According to transition-state theory on optB88-vdW//r2SCAN+rVV10 (no better than guessing on published processes), the initial uptake of (cyclopentadienyl)tris(dimethylamido)hafnium after the inhibitor butanal (100 Pa; a layer with a one-molecule gap in each cell wherever it stays) on clean Ru(0001) surface versus an a-SiO₂ surface with 4.1 OH groups per nm² (precursor pressure at the surface 10 Pa) (remark: r2SCAN+rVV10 missed its lab check on sticking probabilities; first steps on ideal surfaces, not a film's selectivity; one patch of a glass that a learned potential made; the slab has a lower form; this approach missed its lab check on selectivity; uptake on Ru(0001) may be too high) has a log10 of the relative uptake rate on Ru(0001) versus SiO₂ at 150 °C of -3.6, a log10 of the relative uptake rate on Ru(0001) versus SiO₂ at 250 °C of -5.0 and a log10 of the relative uptake rate on Ru(0001) versus SiO₂ at 350 °C of -5.9.